Simulation summary

Rh2CuSi (P4/mmm), Ga on the Si site (GaSi), 1 of 8 replaced
functional: HSE06
density of electronic states g(E) within roughly 0.4 eV on either side of the Fermi level: 0.310 states/eV per atom

SrMg2Rh2 (I4/mmm), Al on the Mg site (AlMg), 1 of 10 replaced
functional: LDA
density of electronic states g(E) within roughly 0.4 eV on either side of the Fermi level: 0.446 states/eV per atom

RhPd3Te6 (R3), Ni on the Pd site (NiPd) (site 2 of 3), 1 of 12 replaced
functional: PBEsol
remark: doubtful
density of electronic states g(E) within roughly 0.4 eV on either side of the Fermi level: 0.488 states/eV per atom

HfZr4Ag (P4/mmm), neutral interstitial C (C_i), 24 atoms per supercell
functional: PBEsol
density of electronic states g(E) within roughly 0.4 eV on either side of the Fermi level: 0.975 states/eV per atom